Computed values

Q: What does GGA-PBEsol give for the Ag6ZnSn2 (110) surface [#71] (11.4 Å thick)?
A: The density of states within about 0.2 eV of the Fermi energy is 0.373 states/eV per atom.

Q: What does r²SCAN give for a (110) slab of Sc2ZnGa (approximately 9 Å thick, with Al on the outermost Ga sites)?
A: The density of states within about 0.2 eV of the Fermi energy is 0.864 states/eV per atom.

Q: What does HSE give for the (111) surface of MgGa3 [Pm-3m] (9.5 Å film) (remark: doubtful: the k-mesh, or the interpolation on it, may be too coarse)?
A: The density of states within about 0.2 eV of the Fermi energy is 0.346 states/eV per atom.

Q: What does GGA-PBEsol give for a (001) slab of Nb2W (≈10-Å-thick layer)?
A: The density of states within about 0.2 eV of the Fermi energy is 1.321 states/eV per atom.